Hf4S2Se5Te (space group P3m1, #156), neutral sulfur vacancy (site 1 of 2), relative to the pure elements, supercell of 48 atoms by rVV10 => formation energy E_f 4.50 eV
SrPdAu4 (space group P-6m2), neutral Pd-on-Au antisite (8-fold site), 36-atom cell, from the pure elements by HSE06 (remark: doubtful: it includes the strain energy of another functional's geometry) => formation energy E_f -0.33 eV
Hf4VS9Te (space group P3m1, #156), neutral sulfur vacancy (site 2 of 9), relative to the pure elements, supercell of 45 atoms by r²SCAN+D3(BJ) (remark: doubtful: the cells may differ in a second way, such as a distortion that only some of them made, so their differences needn't come from the stated change) => formation energy E_f 4.53 eV
Mg2Sc2Pd (space group I4/mmm, #139), neutral magnesium-on-palladium antisite, relative to the pure elements, supercell of 25 atoms by PBEsol => formation energy E_f 1.80 eV
Hf2Pt3Se5Te5 (space group P1), neutral Te vacancy (site 2 of 5), 30-atom cell, from the pure elements by HSE06+D3(BJ) (remark: doubtful: it includes the strain energy of another functional's geometry) => formation energy E_f 2.39 eV
CsRbAgSb (space group P21/m, #11), neutral antimony vacancy, relative to the pure elements, supercell of 32 atoms by HSE06 (remark: doubtful: it includes the strain energy of another functional's geometry) => formation energy E_f 3.19 eV
Zr3Ni4Sb2As2 (space group Fmm2, #42), neutral arsenic-on-antimony antisite, relative to the pure elements, supercell of 33 atoms by r2SCAN => formation energy E_f -0.31 eV
La4NiGa3 (space group Pmm2), neutral La-on-Ni antisite, 32-atom cell, from the pure elements by vdW-DF2 (remark: doubtful: it includes the strain energy of another functional's geometry) => formation energy E_f 2.94 eV
MgV2Cl6 (space group C2/m, #12), neutral chlorine vacancy (next to 2 Mg and 1 V), relative to the pure elements, supercell of 27 atoms by LDA (remark: not the ground state; doubtful: it includes the strain energy of another functional's geometry) => formation energy E_f 4.56 eV
MgY2Ag5 (space group I4/mmm, #139), neutral silver vacancy (next to 8 Ag, 4 Mg and 2 Y), relative to the pure elements, supercell of 32 atoms by r²SCAN+D3(BJ) (remark: doubtful: it includes the strain energy of another functional's geometry) => formation energy E_f 1.10 eV
In7NP6 (space group Imm2, #44), neutral indium vacancy (site 4 of 4), relative to the pure elements, supercell of 28 atoms by SCAN+rVV10 (remark: doubtful: it includes the strain energy of another functional's geometry) => formation energy E_f 4.23 eV
Cs2SrMgBi2 (space group P-4m2, #115), neutral copper interstitial, relative to the pure elements, supercell of 24 atoms by HSE06 (remark: doubtful: it includes the strain energy of another functional's geometry) => formation energy E_f 1.51 eV
La2Y2Sn2O (space group I4/mmm, #139), neutral tin vacancy, relative to the pure elements, supercell of 35 atoms by vdW-DF-C09 (remark: doubtful: it includes the strain energy of another functional's geometry) => formation energy E_f 3.83 eV
CaCu4In8 (space group C2/m, #12), neutral indium vacancy (site 4 of 4), relative to the pure elements, supercell of 26 atoms by PET-OMat-S (machine-learned potential) => formation energy E_f -0.05 eV
Ca2HfZrSb4 (space group P2/m, #10), neutral hafnium-on-calcium antisite (site 1 of 2), relative to the pure elements, supercell of 32 atoms by r2SCAN => formation energy E_f 1.83 eV
La6IrCoPt2 (space group R3), neutral La-on-Pt antisite (next to 1 Ir and 6 La), 30-atom cell, from the pure elements by r2SCAN => formation energy E_f 3.51 eV
SrAg2SnS3Se (space group P1), neutral Ag vacancy (site 2 of 2), 32-atom cell, from the pure elements by HSE06 (remark: doubtful: it includes the strain energy of another functional's geometry) => formation energy E_f 0.70 eV
Ga5AlN6 (space group Pm, #6), neutral gallium vacancy (site 1 of 5), relative to the pure elements, supercell of 24 atoms by r²SCAN+D3(BJ) (remark: doubtful: it includes the strain energy of another functional's geometry) => formation energy E_f 7.38 eV
La5Co2Ge (space group Fmmm, #69), neutral germanium vacancy, relative to the pure elements, supercell of 32 atoms by BEEF-vdW (remark: doubtful: it includes the strain energy of another functional's geometry) => formation energy E_f 2.49 eV
WMo3S2Te6 (space group Cm, #8), neutral molybdenum-on-tellurium antisite (site 2 of 6), relative to the pure elements, supercell of 24 atoms by PBEsol (remark: doubtful: it includes the strain energy of another functional's geometry) => formation energy E_f 3.97 eV
Mn3WO6 (space group R-3, #148), neutral oxygen self-interstitial, relative to the pure elements, supercell of 40 atoms by HSE06 (remark: not the ground state) => formation energy E_f 0.18 eV
Ti4NbAl5 (space group Cm, #8), neutral niobium self-interstitial, relative to the pure elements, supercell of 30 atoms by HSE06 (remark: doubtful: it includes the strain energy of another functional's geometry) => formation energy E_f 2.40 eV
Cs2U2O7 (space group C2/m), neutral O interstitial, 33-atom cell, from the pure elements by MACE-MPA-0 (machine-learned potential) => formation energy E_f 0.63 eV
SrRuCuO5 (space group C2/c, #15), neutral ruthenium-on-copper antisite, relative to the pure elements, supercell of 32 atoms by r2SCAN => formation energy E_f -1.49 eV
Zr2PtGa3 (space group P63/mmc), neutral Zr vacancy, 36-atom cell, from the pure elements by r²SCAN+SOC (remark: doubtful: it includes the strain energy of another functional's geometry) => formation energy E_f 1.99 eV
Rh4PtAl5 (space group P4/mmm, #123), neutral rhodium vacancy (site 1 of 2), relative to the pure elements, supercell of 40 atoms by MACE-MPA-0 (machine-learned potential) => formation energy E_f 2.03 eV
SrCaGa4 (space group F-43m, #216), neutral calcium vacancy, relative to the pure elements, supercell of 48 atoms by mBEEF (remark: doubtful: it includes the strain energy of another functional's geometry) => formation energy E_f 1.10 eV
MgSnO2 (space group Aem2), neutral O vacancy (5-fold site), 32-atom cell, from the pure elements by LDA (remark: doubtful: it includes the strain energy of another functional's geometry) => formation energy E_f 6.04 eV
TiNbWN3 (space group P-6), neutral Ti vacancy, 36-atom cell, from the pure elements by PBEsol => formation energy E_f 4.97 eV
La3Y2LuO9 (space group P3m1, #156), neutral yttrium vacancy (site 2 of 2), relative to the pure elements, supercell of 45 atoms by SevenNet-l3i5 (machine-learned potential) => formation energy E_f 11.53 eV
C15 LuRh2, neutral nitrogen interstitial, in the lutetium-rich limit, using a cell of 24 atoms by r2SCAN => formation energy E_f 0.89 eV
Ta2Sn2S7Se (space group P3m1, #156), neutral sulfur-on-tin antisite (site 2 of 2), relative to the pure elements, supercell of 48 atoms by LDA (remark: doubtful: it includes the strain energy of another functional's geometry) => formation energy E_f 2.31 eV